DFT results

At the r²SCAN level, the oxygen vacancy after NH addition in the near-interface region of an all-amorphous SiO2-on-InGaZnO4 stack (model #2) (0.5 Å into the amorphous InGaZnO4 from interface 2) (remark: one site in one model; the defect moves or rebonds away from this site; a lower structure may be missing; the passivant doesn't stay bonded at the defect; not checked against measurements) shows a binding energy EB relative to the NH radical in vacuum (electron chemical potential at the VBM of amorphous InGaZnO4, positive means bound) of 1.50 eV.